Q: What does MACE-MPA-0 (machine-learned potential) give for Fe$_2$Co$_3$Ge in P$\bar{3}$m1 (uniaxially strained by -3% along [0001])?
A: The softest optical mode frequency at q = 0 (negative if unstable) is 142.4 1/cm.

Q: What does r2SCAN meta-GGA give for ScAgSe$_2$ in R3m?
A: The softest optical mode frequency at q = 0 (negative if unstable) is 46.24 1/cm, the mean high-frequency relative permittivity is 8.417 and the long-wavelength index of refraction (isotropic average) is 2.901.

Task: estimate the SevenNet-0 (machine-learned potential) result for MoZn$_3$ in P4/mmm.
Answer: softest optical mode frequency at q = 0 (negative if unstable) 43.16 1/cm

Q: What does GGA-PBEsol give for Cr$_4$N in Cmmm (under 5 GPa)?
A: The softest optical mode frequency at q = 0 (negative if unstable) is 64.88 1/cm.

Q: What does r2SCAN meta-GGA give for ordered Al$_{0.25}$In$_{0.75}$P in P$\bar{4}$3m (uniaxially strained by -3% along [111])?
A: The softest optical mode frequency at q = 0 (negative if unstable) is 68.33 1/cm, the mean high-frequency relative permittivity is 8.886 and the long-wavelength index of refraction (isotropic average) is 2.981.

Q: What does r2SCAN meta-GGA give for ordered Sr$_2$AsCl$_{0.5}$Br$_{0.5}$ in P2/m?
A: The softest optical mode frequency at q = 0 (negative if unstable) is 53.14 1/cm.

Q: What does GGA-PBEsol give for Mg$_4$PdTl in I422?
A: The softest optical mode frequency at q = 0 (negative if unstable) is 69.47 1/cm.

Task: estimate the r2SCAN meta-GGA result for L12 FePt3 in Pm-3m (+1.6% biaxial strain in the (001) plane, other dimensions held) (remark: not the ground state).
Answer: softest optical mode frequency at q = 0 (negative if unstable) 93.58 1/cm